DFT results

CaZn2AlSi (Imm2, no. 44) was studied in HSEsol (remark: without LO-TO splitting), where its highest zone-center phonon frequency equals 375 cm⁻¹. Within r2SCAN meta-GGA, CaGe2O5 (P-1, no. 2) ((100)-plane biaxial strain: -1%) (remark: without LO-TO splitting) is found to have a highest zone-center phonon frequency of 894 cm⁻¹. Within r2SCAN meta-GGA, Mn4BC (I422, no. 97) (remark: without LO-TO splitting) is found to have a highest zone-center phonon frequency of 634 cm⁻¹. Within GFN1-xTB (tight binding), InAl3As4 (P3m1) (remark: without LO-TO splitting) is found to have a highest zone-center phonon frequency of 365 cm⁻¹. La2Rh2Ag (P2/m) (-2.4% biaxial strain in the (001) plane) was studied in GGA-PBEsol (remark: doubtful: it relaxed to a cell whose proportions differ from the given one's by over 8%; without LO-TO splitting), where its highest zone-center phonon frequency equals 162 cm⁻¹. CdCu2SnTe3Se (Cm, no. 8) was studied in SevenNet-0 (machine-learned potential) (remark: without LO-TO splitting), where its highest zone-center phonon frequency equals 175 cm⁻¹. TiNiSi (P4/nmm, no. 129) was studied in MACE-MPA-0 (machine-learned potential) (remark: without LO-TO splitting), where its highest zone-center phonon frequency equals 375 cm⁻¹. TaNiSi (F-43m) (-2% biaxial strain in the (001) plane) was studied in HISS (remark: without LO-TO splitting), where its highest zone-center phonon frequency equals 346 cm⁻¹. BaCa2Br6 (P-31m) (+1.2% uniaxial strain along [0001]) was studied in PET-OMat-S (machine-learned potential) (remark: without LO-TO splitting), where its highest zone-center phonon frequency equals 198 cm⁻¹. A15 Mo3Ir (at 7.5 GPa) was studied in HSE06 hybrid DFT (remark: without LO-TO splitting), where its highest zone-center phonon frequency equals 232 cm⁻¹. Within MACE-MPA-0 (machine-learned potential), InGa5As6 (P31m, no. 157) (-1.5% strain applied along the [11-20] axis) (remark: without LO-TO splitting) is found to have a highest zone-center phonon frequency of 251 cm⁻¹. InGa3Al2P6 (Pmm2) was studied in GGA-PBEsol (remark: without LO-TO splitting), where its highest zone-center phonon frequency equals 445 cm⁻¹. černýite (copper cadmium tin sulphide) was studied in r2SCAN meta-GGA (remark: without LO-TO splitting), where its highest zone-center phonon frequency equals 346 cm⁻¹. Within r2SCAN meta-GGA, Cd4SSeTe2 (P3m1, no. 156) (remark: without LO-TO splitting) is found to have a highest zone-center phonon frequency of 268 cm⁻¹. MgNi2Al (P4/mmm) was studied in GGA-PBEsol (remark: without LO-TO splitting), where its highest zone-center phonon frequency equals 328 cm⁻¹. YGaH6 (R-3m, no. 166) ((0001)-plane biaxial strain: +1%) was studied in HISS (remark: without LO-TO splitting), where its highest zone-center phonon frequency equals 1729 cm⁻¹. Cd3In2GaP3Se3 (Cm, no. 8) ((010)-plane biaxial strain: +1.6%) was studied in r2SCAN meta-GGA (remark: without LO-TO splitting), where its highest zone-center phonon frequency equals 339 cm⁻¹. SiCl3Br (Pmn2_1, no. 31) was studied in rVV10 (remark: without LO-TO splitting), where its highest zone-center phonon frequency equals 564 cm⁻¹. Within MACE-MPA-0 (machine-learned potential), CaAgInSe3 (Cm, no. 8) (remark: without LO-TO splitting) is found to have a highest zone-center phonon frequency of 209 cm⁻¹. Within HSE06 hybrid DFT, MgZrMn4 (F-43m, no. 216) (remark: without LO-TO splitting) is found to have a highest zone-center phonon frequency of 327 cm⁻¹. Zn2GaAl (C2/m, no. 12) (at 4 GPa) was studied in HSE06 hybrid DFT (remark: without LO-TO splitting), where its highest zone-center phonon frequency equals 272 cm⁻¹. Within r2SCAN meta-GGA, Ga4Te3Se3 (P1, no. 1) (remark: without LO-TO splitting) is found to have a highest zone-center phonon frequency of 272 cm⁻¹. Within GGA-PBEsol, LaRhP (I41md) (-2.4% uniaxial strain along [110], other dimensions held) (remark: without LO-TO splitting) is found to have a highest zone-center phonon frequency of 351 cm⁻¹. MgZn4O5 (C2/m, no. 12) was studied in GGA-PBEsol (remark: without LO-TO splitting), where its highest zone-center phonon frequency equals 506 cm⁻¹.